Calculated properties

Q: What does r²SCAN + T-matrix and Boltzmann transport give for cobalt on the silicon site in zinc blende Ge₀.₅Si₀.₅ (#216) (modeled as ordered, uncharged defect, 1 unpaired e⁻) (remark: this method missed its lab check; leaves out scattering by the defect's spin or reorientation; rough, as its electronic state depends on the k-points; the real, disordered material conducts heat much less well)?
A: The n_defect for a 10% reduction in κL at 300 K is 6.8e+17 cm^-3 and the n_defect for a 50% reduction in κL at 300 K is 1.7e+19 cm^-3.

Q: What does PBEsol (partly with r²SCAN force constants) + T-matrix and Boltzmann transport give for zirconium on the aluminum site in corundum (Al₂O₃) (charge q = 0, spin moment 1 μB, orientationally averaged) (remark: the same calculation in r2SCAN missed its lab check; leaves out scattering by the defect's spin or reorientation; sensitive to a small gap between the defect's levels)?
A: The n_defect for a 10% reduction in κL at 300 K is 1.8e+19 cm^-3 and the n_defect for a 50% reduction in κL at 300 K is 3.2e+20 cm^-3.